- O segregated at the Σ3 (111)[1-10] symmetric tilt grain boundary in fcc Rh, one solute atom per 0.75 nm²: r2SCAN (remark: not checked against measurements; the host has moments that may be an artifact) ΔE_seg,FS from interstitial bulk Rh, minimum-energy site on either fracture surface, negative if bound -3.22 eV